A Zn atom (bonded to 4 O at 1.89 to 2.04 Å) in amorphous InGaZnO4 of low density (4.75 g/cm³) (defect-free, quenched sample 5) was studied in HSE06 on r2SCAN geometries (remark: such values missed their lab check; a learned potential made the glass), where its quadrupole coupling C_Q of ⁶⁷Zn equals 21.2 MHz.